Crystal  Space group  Case  Method  Result  experiment
Ba3(PO4)2  R-3m, No. 166  -  r²SCAN+rVV10  crystallographic density Dx 5.31 g/cm^3; energy relative to competing phases -163 meV atom⁻¹; energy of cohesion 6.03 eV per atom  density 5.25 g/cm³
LuNiSn2  Cmcm, No. 63  no spin  DFT-r2SCAN  crystallographic density Dx 9.19 g/cm^3; energy of cohesion 4.27 eV per atom; density of states at the Fermi level 0.335 per eV per atom  -
Li2SnN2  P-3m1, No. 164  -  DFT-r2SCAN  crystallographic density Dx 5.34 g/cm^3; energy relative to competing phases -65 meV atom⁻¹; energy of cohesion 3.57 eV per atom  -
Zr2Zn2Al  Cmmm, No. 65  -  DFT-r2SCAN  crystallographic density Dx 6.34 g/cm^3; energy relative to competing phases 20 meV atom⁻¹; energy of cohesion 4.01 eV per atom; density of states at the Fermi level 0.43 per eV per atom  -
C14S4F8  P21/c, No. 14  -  r²SCAN+D4  crystallographic density Dx 2.10 g/cm^3; energy relative to competing phases 339 meV atom⁻¹  -
GeAs2Te4  R-3m  -  DFT-r2SCAN  crystallographic density Dx 6.02 g/cm^3; energy of cohesion 2.65 eV per atom  density 6.26 g/cm³ (trigonal, X-ray density)
ZnSe  Fm-3m  -  DFT-r2SCAN  crystallographic density Dx 6.38 g/cm^3; energy of cohesion 2.53 eV per atom; density of states at the Fermi level 0.23 per eV per atom  ZnSe (F-43m): cohesive energy 2.58 eV per atom (heats of formation); ZnSe (cubic, F-43m): density 5.266 g/cm³ (300 K)
Na2Sn2S5  C2/c, No. 15  -  r²SCAN+rVV10  crystallographic density Dx 3.49 g/cm^3; energy of cohesion 3.56 eV per atom  -
ordered GeSe0.5S0.5  Pmc21, No. 26  -  r²SCAN+rVV10  crystallographic density Dx 4.75 g/cm^3; energy relative to competing phases 31 meV atom⁻¹; energy of cohesion 3.72 eV per atom  -
Hf2CoAl3  P63/mmc, No. 194  -  DFT-r2SCAN  crystallographic density Dx 8.56 g/cm^3; energy relative to competing phases 2 meV atom⁻¹; energy of cohesion 5.25 eV per atom; density of states at the Fermi level 0.49 per eV per atom  -
FeGe  P4/mmm  -  DFT-r2SCAN  crystallographic density Dx 8.50 g/cm^3; energy relative to competing phases 321 meV atom⁻¹; energy of cohesion 4.00 eV per atom; density of states at the Fermi level 0.36 per eV per atom  -
agmantinite (Ag2MnSnS4)  -  -  DFT-r2SCAN  crystallographic density Dx 4.55 g/cm^3; energy relative to competing phases 5 meV atom⁻¹; energy of cohesion 3.53 eV per atom  density 4.574 g/cm³ (agmantinite, orthorhombic, natural mineral, from X-ray cell)
Ca2Mg(BO3)2  C2/m, No. 12  -  DFT-r2SCAN  crystallographic density Dx 3.24 g/cm^3; energy relative to competing phases 7 meV atom⁻¹; energy of cohesion 6.26 eV per atom  -
Mn6AlGe  P4/mmm  -  DFT-r2SCAN  crystallographic density Dx 6.39 g/cm^3; energy relative to competing phases 4 meV atom⁻¹; energy of cohesion 3.52 eV per atom; density of states at the Fermi level 0.49 per eV per atom  -
BaLa2PtO5  P4/mbm, No. 127  -  DFT-r2SCAN  crystallographic density Dx 8.08 g/cm^3; energy relative to competing phases -41 meV atom⁻¹; energy of cohesion 6.21 eV per atom  -
Co3ZnB2  C2/m  -  DFT-r2SCAN  crystallographic density Dx 8.02 g/cm^3; energy relative to competing phases 43 meV atom⁻¹; energy of cohesion 4.84 eV per atom; density of states at the Fermi level 0.33 per eV per atom  -
MgGeF6  R-3, No. 148  -  DFT-r2SCAN  crystallographic density Dx 3.68 g/cm^3; energy relative to competing phases -120 meV atom⁻¹; energy of cohesion 4.50 eV per atom  -
MgSiF6  R-3, No. 148  -  DFT-r2SCAN  crystallographic density Dx 3.08 g/cm^3; energy relative to competing phases -60 meV atom⁻¹; energy of cohesion 5.07 eV per atom  -
Nb4FeP  I422, No. 97  -  DFT-r2SCAN  crystallographic density Dx 8.03 g/cm^3; energy relative to competing phases 15 meV atom⁻¹; energy of cohesion 6.12 eV per atom; density of states at the Fermi level 0.68 per eV per atom  -
LiPF6  R-3, No. 148  -  r²SCAN+rVV10  crystallographic density Dx 3.09 g/cm^3; energy relative to competing phases -80 meV atom⁻¹; energy of cohesion 4.31 eV per atom  density 2.84 g/cm³
MgTa2N3  P63/mcm, No. 193  -  DFT-r2SCAN  crystallographic density Dx 11.60 g/cm^3; energy relative to competing phases -64 meV atom⁻¹; energy of cohesion 6.74 eV per atom; density of states at the Fermi level 0.00 per eV per atom  -
RhRuO4  Cmmm, No. 65  -  DFT-r2SCAN  crystallographic density Dx 7.13 g/cm^3; energy relative to competing phases -9 meV atom⁻¹; energy of cohesion 4.95 eV per atom; density of states at the Fermi level 0.24 per eV per atom  -
NaAlTe2  I4/mcm, No. 140  -  DFT-r2SCAN  crystallographic density Dx 4.30 g/cm^3; energy relative to competing phases 12 meV atom⁻¹; energy of cohesion 3.13 eV per atom  -
Mg5Rh6Sb  Immm  -  DFT-r2SCAN  crystallographic density Dx 7.95 g/cm^3; energy relative to competing phases -14 meV atom⁻¹; energy of cohesion 4.25 eV per atom; density of states at the Fermi level 0.30 per eV per atom  -
Ge2Sb2Se5  P-3m1, No. 164  -  rev-vdW-DF2  crystallographic density Dx 5.76 g/cm^3; energy relative to competing phases 3 meV atom⁻¹; density of states at the Fermi level 0.00 per eV per atom  -
ZrTaN3  Ibca, No. 73  -  DFT-r2SCAN  crystallographic density Dx 8.48 g/cm^3; energy relative to competing phases -16 meV atom⁻¹; energy of cohesion 7.14 eV per atom  -
YAlC  Cmcm  -  optB86b-vdW  crystallographic density Dx 4.37 g/cm^3; energy relative to competing phases -14 meV atom⁻¹; density of states at the Fermi level 0.13 per eV per atom  -
L12-ordered NiPt3  -  -  DFT-r2SCAN  crystallographic density Dx 18.73 g/cm^3; energy relative to competing phases 13 meV atom⁻¹; energy of cohesion 5.51 eV per atom; density of states at the Fermi level 1.30 per eV per atom  -
ordered Mg0.25Cd0.25Zn0.5Se  I-4, No. 82  -  DFT-r2SCAN  crystallographic density Dx 4.84 g/cm^3; energy relative to competing phases 10 meV atom⁻¹; energy of cohesion 2.95 eV per atom  -
Mg2Al2Se4S  P-3m1, No. 164  -  DFT-r2SCAN  crystallographic density Dx 3.61 g/cm^3; energy relative to competing phases 34 meV atom⁻¹; energy of cohesion 3.88 eV per atom  -
Al2CS  I-42d, No. 122  -  DFT-r2SCAN  crystallographic density Dx 2.67 g/cm^3; energy relative to competing phases -23 meV atom⁻¹; energy of cohesion 5.16 eV per atom  -
Fe2Pt  I4/mmm, No. 139  -  DFT-r2SCAN  crystallographic density Dx 12.65 g/cm^3; energy relative to competing phases 65 meV atom⁻¹; energy of cohesion 5.19 eV per atom; density of states at the Fermi level 0.62 per eV per atom  -